Computed values

formula & space group & system & method & remark & surface formation energy [J m⁻²] \\
\hline
La$_{3}$ScO$_{6}$ (lanthanum scandium oxide) & Amm2 & (010) slab, 18.7 Å slab & DFT-LDA & doubtful: it includes the strain energy of another functional's geometry & 1.73 \\
Hf$_{4}$AlP (hafnium aluminum phosphide) & I422 & (100) slab, 6.5 Å slab & HISS & doubtful: it includes the strain energy of another functional's geometry & 2.62 \\
Fe$_{2}$Co$_{5}$Ge (iron cobalt germanide) & Pbam & (100) slab, 9.7 Å slab & HSE06 hybrid DFT & doubtful: it includes the strain energy of another functional's geometry & 1.86 \\
intermetallic NiAgAl$_{2}$(110) slab & P4/mmm & 6.1 Å slab & r2SCAN meta-GGA & - & 1.29 \\
intermetallic Au$_{5}$Cu(10$\bar{1}$0) slab & P$\bar{6}$2m & 12.7 Å slab & r2SCAN-L & doubtful: it includes the strain energy of another functional's geometry & 0.91 \\
IrBiSe (iridium bismuth selenide) & P2$_{1}$/c & (100) slab, 12.7 Å slab & DFT (PBEsol) & - & 0.82 \\
In$_{5}$P$_{2}$Sb$_{3}$(010) slab & Immm & 8.7 Å slab & DFT (PBEsol) & - & 0.43 \\
intermetallic Hf$_{5}$Ru$_{4}$Co(101) slab & P4/mmm & 6.3 Å slab & r2SCAN+rVV10 & - & 3.08 \\
intermetallic MoCr$_{4}$(100) slab & I4/m & 9.7 Å slab & MS0 & doubtful: it includes the strain energy of another functional's geometry & 3.45 \\
cubic Pt$_{3}$Zr(111) slab & - & 9.2 Å slab & optB86b-vdW & doubtful: it includes the strain energy of another functional's geometry & 2.10 \\
intermetallic NiCu$_{2}$Zn$_{3}$(110) slab & P4/mmm & 3.7 Å slab & DFT (PBEsol) & - & 1.55 \\
Pd$_{5}$Se (palladium selenide) & C2/m & (100) slab, 7.7 Å slab & OFR2 & doubtful: it includes the strain energy of another functional's geometry & 0.74 \\
NbIr & P4/mmm & (101) surface, 9.1 Å film & r2SCAN meta-GGA & doubtful: the cells may differ in a second way, such as a distortion that only some of them made, so their differences needn't come from the stated change & 2.48 \\
intermetallic Au$_{4}$Ag$_{3}$(010) slab & Immm & 10.2 Å slab & DFT (PBEsol) & - & 1.18 \\
intermetallic Ti$_{3}$MoAl$_{2}$(10$\bar{1}$0) slab & P$\bar{3}$m1 & 3.9 Å slab & MACE-MPA-0 (machine-learned potential) & - & 1.99 \\
SrGeN$_{2}$(001) slab & P2$_{1}$/c & 13.1 Å slab & DFT-LDA & doubtful: it includes the strain energy of another functional's geometry & 1.32 \\